reaction MoCp2Cl2(g) + 5/3 O2(g) → Mo(s) + 4/3 CpH(g) + 10/3 CO(g) + 2 HCl(g) by rev-vdW-DF2 (remark: this method missed its lab check, putting depositions too far uphill) -> electronic reaction energy -1.71 eV, reaction free energy with each gas at 1 bar (200 °C) -5.22 eV, reaction free energy with each gas at 1 bar (300 °C) -5.86 eV, reaction free energy with each gas at 1 bar (400 °C) -6.50 eV